Calculated properties

According to r2SCAN+rVV10, a Si atom (in Cl5Si2; bonded to 3 Cl and Si) of the adsorbed product of the step Ge-H* + Si2Cl6 → Ge-Si(SiCl3)Cl2* + HCl (SiCl3 = trichlorosilyl) on Ge(100)-(2×1) with the dangling bond of every dimer atom saturated by one H (surface coverage 0.78 nm⁻²) (remark: the product may have lower forms) has a shortest Si–Cl bond length of 2.03 Å, a Si-Cl bond length (max) of 2.05 Å, a r(Si-Si) of 2.33 Å and a vertical distance above the highest heavy atom of the adsorbate-free surface of 3.9 Å. According to r2SCAN+rVV10, a Si atom (in Cl5Si2; bonded to 2 Cl and Si, and to Al of the surface) of reacted Si2Cl6 (split into Cl5Si2 (on Al) and Cl (on Al)) on bare Al(111) (coverage 0.91 per nm²) (remark: other products may be lower) has a shortest Si–Cl bond length of 2.08 Å, a Si-Cl bond length (max) of 2.19 Å, a r(Si-Si) of 2.38 Å, a Si(adsorbate)-Al(surface) bond distance of 2.50 Å and a vertical distance above the highest heavy atom of the adsorbate-free surface of 2.6 Å. At the r2SCAN+rVV10 level, a Si atom (in Cl3Si; bonded to 3 Cl, and to C of the surface) of reacted SiCl4 (split into Cl3Si (on C and Si) and Cl (on Si)) on 4H-SiC (11-20), clean (surface coverage 0.93 nm⁻²) (remark: other products may be lower) shows a shortest Si–Cl bond length of 2.02 Å, a Si-Cl bond length (max) of 2.15 Å, a Si(adsorbate)-C(surface) bond distance of 1.83 Å and a vertical distance above the highest heavy atom of the adsorbate-free surface of 1.7 Å. According to r2SCAN+rVV10, a Si atom (in Cl3Si; bonded to 3 Cl, and to 2 Rh of the surface) of the adsorbed product of the step SiCl4 → SiCl3* + Cl* on clean Rh(111) surface (surface coverage 1.01 nm⁻²) (remark: the product may have lower forms) has a shortest Si–Cl bond length of 2.05 Å, a Si-Cl bond length (max) of 2.15 Å, a shortest Si–Rh_surf bond distance of 2.22 Å, a largest Si(adsorbate)–Rh(surface) bond distance of 2.92 Å and a vertical distance above the highest heavy atom of the adsorbate-free surface of 2.2 Å.